{"compound": "BiSbTe₃", "space_group": "P2/m", "system": "Cd_Bi center, chemically ordered alloy, growth conditions giving the lowest formation energy, Δμ(Cd) = -1.03 eV, Δμ(Bi) = -0.67 eV with respect to elemental Cd and Bi", "method": "r²SCAN+rVV10 with HSE06 band edges", "remark": "an unsure finite-size correction; not checked against measurements", "E_f(q = -1, E_F = E_VBM) [eV]": 0.37, "E_form (E_F at midgap) [eV]": 0.06}
{"compound": "low quartz (silica)", "system": "Liᵢ-Mg_Si complex, charge 0, spin 1/2, about C1 symmetry, nucleus: O with 2 Si at 1.59 to 1.63 Å, 2.53 Å from the atom with the most spin", "method": "HSE", "isotropic ¹⁷O HFCC [MHz]": -1.72, "anisotropic part b of the ¹⁷O hyperfine interaction (A∥ = a_iso + 2b) [MHz]": -8.48, "nuclear quadrupole coupling constant of ¹⁷O [MHz]": -5.10, "quadrupolar asymmetry parameter η_Q": 0.29, "N↑ − N↓ in the atom's Voronoi cell [electrons]": 0.043, "s-projected spin magnetization within the atom's PAW sphere [electrons]": 0.001}
{"compound": "WC (tungsten carbide)", "space_group": "P6̄m2", "system": "isolated 1.28 nm thick (0001) slab, 9 atomic layers thick, W-terminated top and bottom, top side covered with 6.8 ordered N adatoms per nm², current in the [11̄00] direction at 300 K", "method": "PBEsol on rescaled r²SCAN geometries", "remark": "not checked against measurements", "ballistic conductance per unit width [G₀/nm]": 8.18, "area-specific ballistic conductance G_bal/A [×10¹⁵ S/m²]": 0.498, "(G_bal/A)/(G_bal/A)_bulk": 1.64, "fraction of bulk conductivity at the same constant scattering time": 1.36, "ballistic conductance normalized to the clean-film value in the same crystallographic direction": 1.17}
{"compound": "hydroxylated monoclinic ZrO2(-111), with 4.5 bridging OH per nm²", "system": "reaction O-H* + Zr(NEt2)4 → O-Zr(NEt2)3* + HNEt2 (first ligand exchange), 1.33 nm² cell", "method": "r²SCAN+rVV10", "remark": "this method missed its lab check on barriers; a barrierless path may exist; includes a rearrangement after desorption", "overall ΔE‡ including the desorption step (greatest rise from any state to any that follows it) [eV]": 0.19}
{"compound": "monoclinic gallium(III) oxide", "system": "V_O-Al_Ga complex, 3 Ga around the O site (mean 1.91 Å) and 6 O around the Ga site (mean 2.00 Å), M = 1 μ_B for charge +1, 0 μ_B for charge 0, charge 0 in its metastable form", "method": "r²SCAN", "remark": "one charge is never the lowest (negative U); the pair isn't bound at some charges; this method missed its lab check", "(+/0) thermodynamic transition level above the valence band edge [eV]": 1.92, "(+/0) thermodynamic transition level below the conduction band edge [eV]": 1.10}
{"compound": "HfZrO4", "space_group": "Pc", "system": "Ga on Hf's site next to W on Hf's site, polar orthorhombic phase, Hf and Zr in alternate (001) planes, charge -1, spin 1, about C1 symmetry, nucleus: O with 1 W at 2.05 Å, 1 Hf at 2.11 Å and 1 Zr at 2.15 Å, 2.05 Å from the atom with the most spin", "method": "HSE", "¹⁷O principal hyperfine coupling constant (smallest in magnitude) [MHz]": -0.42, "intermediate-magnitude principal value of the ¹⁷O hyperfine tensor [MHz]": 0.80, "oxygen-17 hyperfine interaction tensor eigenvalue farthest from zero [MHz]": 7.22, "A_iso^core(¹⁷O) [MHz]": 1.74}
{"compound": "oxygen vacancy in 1:2:1 amorphous In-Ga-Zn oxide (In:Ga:Zn cation ratio)", "system": "S6 (171-atom structural model)", "method": "HISS + transition-state theory with r²SCAN prefactors", "remark": "a learned potential made the glass; not checked against measurements", "log10 D_0 (cm²/s), q = +2, 100–400 °C": -0.5}
{"compound": "O₂ adsorbed on fluorinated rutile GeO₂(110) with 5.6 terminal and 5.6 bridging F per nm²", "system": "intact molecule, surface coverage 0.93 nm^-2", "method": "rev-vdW-DF2//r²SCAN+rVV10", "remark": "not checked against measurements; depends on the slab's thickness", "energy of adsorption, negative when adsorption is favorable [eV]": -0.10}
{"compound": "the transition state of the gas-phase oxidative addition Ru(CH2CHCH2)2 + CH4 → RuH(CH2CHCH2)2(CH3)", "system": "singlet path, step 2 of 2", "method": "ωB97X-D3(BJ)", "abs(ν_imag) [cm⁻¹]": 697, "sum of Hirshfeld charges on the atoms of the first reactant [e]": 0.10}
{"compound": "short-circuited Al(111)/wurtzite AlN(0001)/Al(111) capacitor", "system": "8 cation planes thick, fcc Al strained to fit the film, abrupt single-domain model, polarized from bottom to top, with one N vacancy in the layer of cation plane 5 from the bottom, one per 58 Å², neutral cell", "method": "LDA on r²SCAN+rVV10 geometries", "remark": "not checked against measurements; an electrode reconstructed", "energy of vacancy formation (uncorrected, N₂ reservoir at 0 K) [eV]": 5.81}
{"compound": "Hf_Al in an amorphous-Al₂O₃ stack between Mo(110) electrodes carrying 6.2×10¹⁴ additional O per cm²", "system": "2.3 Å from the electrode surface plane at interface 1, coordinated by 5 O, 8.9×10¹³ cm⁻²", "method": "r²SCAN", "remark": "one site in one model", "ΔN_Bader of the electrode due to the defect (positive for electrons gained)": 0.45, "d_min of the Hf atom (bond to O) [Å]": 2.040, "net Bader charge of the Hf atom [e]": 2.55}
{"compound": "initially bare Co(0001), after adsorbing 1.6 Cl per nm²", "system": "removal of one surface atom as Co(g), 0.63 nm² cell", "method": "rev-vdW-DF2//r²SCAN+rVV10", "remark": "not checked against measurements; an upper bound", "ΔE_rem (minimum over sites found, any ligands supplied by the surface) [eV]": 6.31}
{"compound": "bare hexagonal La2O3(0001)", "system": "C atom (bonded to H, N and C; one of 2 alike) of intact adsorbed pyridine, coverage 0.83 per nm²", "method": "PBEsol ΔSCF on r²SCAN+rVV10 geometries", "remark": "its lab check passed, but had no case like this; a little less sure, as it converged slowly", "C 1s binding energy (referenced to the vacuum level of the adsorbate-free surface, calibrated to one measured line) [eV]": 291.00}
{"compound": "the gas-phase protolysis SiHF3 + H2 → SiH2F2 + HF", "method": "transition-state theory with Eckart tunneling on CCSD(T)//ωB97X-D3(BJ)", "remark": "the same calculation in ωB97M-V missed its lab check on rates", "log10(k_∞/cm³ molecule⁻¹ s⁻¹) at 100 °C": -49.2, "log10(k_∞/cm³ molecule⁻¹ s⁻¹) at 200 °C": -41.2, "log10(k_∞/cm³ molecule⁻¹ s⁻¹) at 300 °C": -36.0, "log10(k_∞/cm³ molecule⁻¹ s⁻¹) at 400 °C": -32.3}
{"compound": "HfO₂(1̄11) (monoclinic, hydroxylated, 2.3 terminal OH nm⁻² + 2.3 bridging OH nm⁻²)", "system": "S atom (bonded to C, and to Hf of the surface) of intact adsorbed COS, adsorption density 0.76 nm⁻²", "method": "r²SCAN+rVV10", "remark": "at best metastable, as a reacted form is lower", "d(S–C) [Å]": 1.68, "S(adsorbate)-Hf(surface) bond distance [Å]": 2.78, "Δz above the uppermost heavy atom of the adsorbate-free surface [Å]": 1.1}
{"compound": "Mo", "space_group": "Im-3m", "system": "Sb migration by the vacancy mechanism, on Mo's site, paired with a vacancy of Mo", "method": "RPBE on r²SCAN geometries", "remark": "not checked against measurements", "barrier to long-range 3D migration [eV]": 1.68, "peak energy of the highest impurity–vacancy exchange step, measured from the most strongly bound impurity–vacancy pair [eV]": 0.50, "binding energy of the solute–vacancy pair (positive values mean binding) [eV]": 0.66}
{"compound": "rutile tin dioxide", "space_group": "P4₂/mnm", "system": "Os_Sn center, net spin moment: 1 μB for charge +3, 0 μB for charge +2", "method": "r²SCAN", "remark": "one charge would lose its carrier to a band; such values missed their lab check", "FWHM at 0 K of the luminescence from electron capture by a centre of charge +3 [eV]": 0.43}
{"compound": "otherwise H-terminated Si(111)", "system": "band of the rock of SiH3 bonded to Si (mixed with the motion of the slab's own bonds; 4 modes per cell) at the reacting site after the step Si2H6(g) → SiH3* + SiH3* (at two neighbouring top atoms (bare Si and bare Si)), computational cell 1.2 nm² in area", "method": "GGA-PBEsol", "remark": "not checked against measurements; the product may have lower forms", "IR intensity per cell with the field normal to the surface [km/mol]": 0.0}
{"compound": "non-crystalline In-Ga oxide of metal composition In:Ga = 3:1", "system": "O atom (bonded to 4 In at 2.09 to 2.25 Å) (the lower in coupling of 2 such), quenched structure 8, no defects", "method": "HSE06 on r²SCAN geometries", "remark": "such values missed their lab check; a learned potential made the glass", "oxygen-17 quadrupolar coupling C_Q [MHz]": -1.78}
{"compound": "TaC", "space_group": "Fm-3m", "system": "Fe migration by the vacancy mechanism, on Ta's site, paired with a vacancy of Ta", "method": "RPBE on r²SCAN geometries", "remark": "not checked against measurements; activation energies built on it missed their lab check", "barrier to long-range 3D migration [eV]": 4.11, "peak energy of the highest impurity–vacancy exchange step, measured from the most strongly bound impurity–vacancy pair [eV]": 1.46}
{"compound": "non-crystalline In-Zn oxide of metal composition In:Zn = 5:1", "system": "In atom (with a share of the trapped electrons; neighbours O at 2.04, 2.09 and 2.11 Å; nearest metal In at 2.88 Å; 1.65 Å from the defect) at an O vacancy (charge 0; the missing O was bonded to 3 In; nearest metals In at 1.6 Å, In at 1.7 Å, In at 2.0 Å and In at 3.8 Å)", "method": "r²SCAN ΔSCF", "remark": "not checked against measurements; a learned potential made the glass", "In 3d core-level binding energy shift relative to the In average in the defect-free film [eV]": -0.06}
{"compound": "In₂O₃ with an amorphous structure", "system": "O atom (bonded to 4 In; 3.68 Å from the defect) at interstitial H (charge -1; as a hydroxyl; nearest metals In at 2.5 Å, In at 2.6 Å, In at 2.8 Å, In at 2.9 Å and In at 3.3 Å)", "method": "r²SCAN", "remark": "not checked against measurements; a learned potential made the glass; it may ionize in a larger cell; metals trap two of the electrons, and in HSE06 such forms are almost never as stable as charge +1; without the cell's charged background, about 0.2 eV higher per unit of positive charge; with the core hole its sign may differ", "O 1s binding energy shift without final-state effects, relative to the O average in the defect-free film [eV]": 0.19, "change in the atom's initial-state O 1s binding energy on introducing the defect [eV]": -0.15}
{"compound": "pseudomorphic Si0.5Ge0.5 on Si(001)", "system": "Ge atom (bonded to 3 Si at 2.40 to 2.69 Å and 1 Ge at 2.45 Å; 3.5 Å from the defect's centre; 4.7 Å into the Si0.5Ge0.5 from the interface) at a Ge vacancy (charge -2; 2.1 Å into the Si0.5Ge0.5 from the interface) in a stack", "method": "HSE", "remark": "one small model of the interface", "q_Ge (IAO, ground state) [e]": -0.17}
{"compound": "amorphous In-Ga oxide (In:Ga = 2:1)", "system": "O atom (neighbours Ga at 1.91 Å (which has 4 O), In at 2.12 Å (5 O), In at 2.21 Å (5 O), In at 2.31 Å (6 O); 2.32 Å from the defect) at an O vacancy (charge 0; the missing O was bonded to 4 In; nearest metals In at 1.7 Å, In at 1.9 Å, In at 2.3 Å, In at 2.4 Å and Ga at 3.5 Å), 1 eV broadening, energy scale calibrated to ZnO's measured peak", "method": "LAK with a full core hole on r²SCAN geometries", "remark": "such values missed their lab check; a learned potential made the glass; it may ionize in a larger cell", "E_onset (O K-edge, σ = 0.25 Mb) [eV]": 531.52, "centroid energy of the O K-edge absorption spectrum between 528 and 548 eV [eV]": 538.59, "O K-edge XAS peak position (1st of 3 peaks) [eV]": 534.4, "O K-edge NEXAFS peak energy (2nd peak out of 3) [eV]": 537.8, "O K-edge absorption peak energy (3rd of 3 peaks) [eV]": 539.9}